Calculated properties

Crystal & Case & Method & Remark & Reverse activation energy relative to the adsorbed products [eV] \\
\hline
otherwise clean AlN(101̄0) surface & reaction Zn(C2H5)2(g) + NH2* → NH(ZnC2H5)* + C2H6(g) (exchange with a surface group; the two bonds swap partners) at a surface Al atom, with H bonded to a neighboring N, cell area 1.23 nm² & rev-vdW-DF2//r²SCAN+rVV10 & not checked against measurements; a barrierless path may exist; a higher saddle may lie on the way; a lower path may exist; the saddle covers only a later part of the step; the saddle covers only part of the step & 0.36 \\